Compound & Symmetry & Method & Result \\
\hline
Y4PdS3 & Cmmm & r2SCAN & mean Bader charge (Y) 1.75 e; mean Bader charge (Pd) -2.01 e; mean Bader charge (S) -1.66 e \\
triclinic W3TeO12 & P1, #1 & r2SCAN & bulk over shear modulus 0.83; longitudinal sound speed 4.83 km/s; transverse sound speed 3.28 km/s; mean sound speed 3.58 km/s; Debye temperature 457 K; minimum lattice thermal conductivity 1.2 W/(m K) \\
tetragonal Zn3Zr2Mg & P4/mmm, #123 & r2SCAN & field gradient Vzz (Mg) 0.09 ×10²¹ V/m²; field gradient's asymmetry (Mg) 0.00; quadrupole coupling size (Mg) 0.425 MHz; highest NQR line (Mg) 0.127 MHz \\
orthorhombic NiY3Si3 & Imm2, #44 & r2SCAN & theoretical band gap 0.00 eV \\
rhombohedral Ga2Au2Mg2Y & R-3m, #166 & r2SCAN & electrons per atom (filled shells, Ga 4p) 2.8; band centre from the Fermi level (filled shells, Ga 4p) -2.75 eV \\
trigonal BiCl3 & P-31m, #162 & r2SCAN+rVV10 shifted to the HSE06 gap & onset of direct absorption at 1 per μm 4.10 eV; theoretical onset above band gap 0.17 eV; onset of direct absorption at 10 per μm 4.46 eV; direct absorption at 589 nm 0.00 per μm; efficiency of an ideal solar cell 0.5 μm thick by direct absorption 0.0 % \\
triclinic GaAuPd3 & P-1, #2 & r2SCAN & formation energy -0.39 eV/atom \\
trigonal Be2MnPuH8 & P-31m, #162 & r2SCAN & energy above hull 23 meV/atom; cohesive energy 2.96 eV/atom; density 6.12 g/cm³; formation energy with spin-orbit coupling -0.230 eV/atom \\